CuTe (copper(II) telluride) (P63/mmc) / r²SCAN / net magnetic moment μ: 0.0 μB/atom
AlCuSc2 (Fm-3m) / r²SCAN / theoretical density: 4.06 g/cm³ / energy relative to competing phases: 43 meV atom⁻¹ / E_coh: 4.24 eV atom⁻¹ / N(EF): 0.62 per eV per atom
AlF6Ni (R-3) / r2SCAN+U / heat of formation: -2.8 eV atom⁻¹
BrClGe (Pc) / optB86b-vdW, at 0 K, by one route / spontaneous polarization Ps: 17.8 μC/cm²
F6LaSc (R-3m) / r²SCAN / net magnetic moment μ: 0.0 μB/atom
BCLi2 (P-6m2) / r2SCAN+rVV10 / theoretical density: 1.53 g/cm³ / energy relative to competing phases: 15 meV atom⁻¹ / E_coh: 4.64 eV atom⁻¹ / N(EF): 0.11 per eV per atom
Br2Cl2Hf (P2/c) / r2SCAN+rVV10 (remark: without LO-TO splitting) / highest Γ-point phonon frequency: 300 cm^-1
Ce2GeO2 (I4/mmm) / r²SCAN / heat of formation: -2.7 eV atom⁻¹